First-principles data

C2H2 adsorbed on Ir(111), with a quarter layer of O in fcc hollows (2×2), coverage 0.98 per nm², intact by r²SCAN+rVV10 (remark: a bond of the surface opens) => energy cost of deforming the surface to its adsorbed geometry 2.54 eV, energy cost of distorting the adsorbate from its free geometry to its adsorbed geometry 3.72 eV, interaction energy between the distorted adsorbate and distorted surface -9.37 eV, nonlocal vdW term of the adsorption energy -0.27 eV, adsorption-induced change in zero-point energy 0.16 eV, largest harmonic wavenumber of the adsorbed species 3089 cm⁻¹
Hf0.5Zr0.5O2:(Gd,F) in the polar Pca2₁ phase, 6.25% cation-site Gd and 3.12% anion-site F, zero stress, single Hf15Zr15Gd2O62F2 SQS, lowest-energy unconstrained switching path found, 32 f.u. reversed by LDA (remark: not checked against measurements) => polarisation switching barrier 46.0 meV per formula unit
hafnium on the zinc site with added hydrogen near the interface of a-Al2O3 on a-InGaZn4O7, 2.3 angstroms inside the InGaZn4O7 (amorphous) from interface 1 by HSE (remark: one site in one model) => total spin magnetization in charge state +1 0.00 μ_B
trigonal platinum dibismuthide (P31m), relaxed using the r2SCAN functional by HSE (remark: without dispersion, so weakly bound layers or chains may lie too far apart) => ⟨vF⟩ 7.14 ×10⁵ m/s
the gas-phase dissociative ionization e⁻ + ZnMe(NHtBu) → Zn(NHtBu)⁺ + CH3 + 2 e⁻ by B2GP-PLYP-D3(BJ)//ωB97X-D3(BJ) (remark: not checked against measurements) => minimum energy thermochemically required for the reaction at 0 K 10.48 eV
vacant O site near the interface of (001)-oriented monoclinic HfO2 on amorphous SiO2, distance from interface 1 into m-HfO2: 2.5 Å, site bonded to 4 hafnium atoms by TASK (remark: one site in one model; shallow levels aren't counted) => most stable charge state for EF at the valence band maximum of monoclinic HfO2 2 e, equilibrium charge state q for EF at the monoclinic HfO2 CBM -2 e
OH-terminated amorphous InGaZnO4 (restructured, HF uptake of 6.9 molecules nm⁻²), removal of one surface atom as GaF3(g), lateral cell area of 1.16 nm² by RPBE//r²SCAN+rVV10 (remark: not checked against measurements; a rebuilt layer, which a real surface needn't reach; an upper bound; one patch of a glass that a learned potential made) => energy required for removal at the least strongly held site found, any ligands being taken from the surface 2.26 eV
the reaction CNH* → CN* + H* on Ni/Si-terminated NiSi(010) (axes b < a < c) by optB88-vdW//rev-vdW-DF2 (remark: the same calculation in rev-vdW-DF2 missed its lab check) => activation barrier relative to the adsorbed reactant 0.89 eV
α-cristobalite SiO2(101) with 4.9 OCH3 per nm², reaction OMe* + BuSH → SBu* + MeOH (BuSH = butanethiol), 1.63 nm² cell by r²SCAN+rVV10 (remark: this method missed its lab check on barriers) => activation energy from the adsorbed state 1.89 eV, transition-state energy relative to the separated reactants 1.39 eV
Pca2_1 HfO2:(La,Al) with 6.25% La and 6.25% Al on the cation sublattice and 3.12% charge-compensating V_O on the O sublattice, σ = 0, Hf28La2Al2O62 SQS (one configuration), monodomain, direction 1 = longest axis, direction 3 = +P defined from the fluorite structure by r²SCAN+rVV10 (remark: not checked against measurements; the polar phase is strongly distorted) => d33 -2.4 pm/V, d31 -1.2 pm/V, d32 -3.9 pm/V, d15 -2.6 pm/V, d24 11.5 pm/V, clamped-film piezoelectric coefficient d33,f along c -4.02 pm/V
hydroxyl-terminated monoclinic HfO2(-111) with 2.3 terminal and 2.3 bridged OH per nm², band of the O-H stretch of hydrogen-bonded OH bonded to two Hf (one mode per cell) at the reacting site after the step OH* + EtSH → SEt* + H2O, lateral cell size 1.3 nm² by rev-vdW-DF2 (remark: not checked against measurements; the product may have lower forms) => IR intensity per cell with the field normal to the surface 21 km/mol
4H-SiC(000-1):H surface, neutral S atom on C's site, periodic cell with a 0.98 nm² cross section by HSE06-D3(BJ)//r²SCAN+rVV10 (remark: r2SCAN+rVV10 missed its lab check; other bonds change too; the dopant has lost some of that site's bonds) => segregation energy from the fifth atomic layer to the top atomic layer (negative if favourable) -1.47 eV
clean Si(001)-(2×1) capped with a single atomic layer of As, reaction 2 As (top layer) → As2(g) + a dimer vacancy (desorption of a group V dimer) at the two atoms of one dimer (bare As and bare As), 2.36 nm² slab cell by HSE06-D3(BJ)//r²SCAN+rVV10 (remark: not checked against measurements; for the first to leave a perfect terrace; its electronic state is in doubt) => ΔE_rxn (separated products) 6.96 eV
bare GaAs(110), surface Ga atom (bonded to 3 As; 0.7 Å below the surface's top heavy atom; one of 6 alike) by r²SCAN on r²SCAN+rVV10 geometries => ground-state Bader charge of Ga 0.65 e, final-state Bader charge of Ga, including the core-hole charge 0.55 e
Sc2BC2 (I4/mmm), relaxed using the r2SCAN functional by HSE => G/A (ballistic) across (001) 0.565 ×10¹⁵ S/m², G/A (ballistic) across (100) 0.358 ×10¹⁵ S/m², G/A (ballistic) across (110) 0.385 ×10¹⁵ S/m², G/A (ballistic) across (101) 0.401 ×10¹⁵ S/m², G/A (ballistic) across (111) 0.412 ×10¹⁵ S/m²
amorphous 4:2:3 indium-gallium-zinc oxide, O atom (bonded to 1 In and 2 Zn; 3.65 Å from the defect) at an O vacancy holding one H (charge -1; as H on metal; the missing O was bonded to 3 In and 1 Zn; nearest metals In at 2.2 Å, In at 2.2 Å, Zn at 2.3 Å, In at 2.3 Å and Ga at 3.2 Å) by r²SCAN (remark: such values missed their lab check; a learned potential made the glass; it may ionize in a larger cell; metals trap two of the electrons, and in HSE06 such forms are almost never as stable as charge +1) => ¹⁷O QCC (C_Q) 4.07 MHz, quadrupolar asymmetry 0.76